Calculations on the reaction acetone → C3H5O* + H* (as an enolate) on amorphous HfO2 film surface with an areal OH density of 6.7/nm² (1.19 nm² cell, gas at 10 Pa) with transition-state theory on rev-vdW-DF2//r²SCAN+rVV10 (remark: this method missed its lab check on sticking probabilities; a by-product's leaving isn't counted; one patch of a glass that a learned potential made; the product can fall back, so it assumes a further step that takes 1 s; with estimated vibrations) yield a common logarithm of the net per-site reaction rate in s⁻¹ at 150 °C, competition from other reactions ignored of -11.5, a common logarithm of the net per-site reaction rate in s⁻¹ at 250 °C, competition from other reactions ignored of -12.2, a common logarithm of the net per-site reaction rate in s⁻¹ at 350 °C, competition from other reactions ignored of -12.7 and a common logarithm of the net per-site reaction rate in s⁻¹ at 450 °C, competition from other reactions ignored of -13.1.